formula & functional & interfacial distance [angstrom] \\
\hline
Cu$_{3}$Au(111) on a TiO2-terminated SrTiO$_{3}$(001) (cubic perovskite type) substrate & r2SCAN+rVV10 & 2.13 \\
Co(0001) on a LaAlO$_{3}$(10−10) (rhombohedral perovskite type) substrate & r2SCAN+rVV10 & 1.54 \\
Au(111) on a TiO$_{2}$(101) (anatase structure) substrate & r2SCAN+rVV10 & 2.33 \\
Pd(111) on a MoSi$_{2}$(101) (molybdenum disilicide type) substrate & r2SCAN+rVV10 & 1.74 \\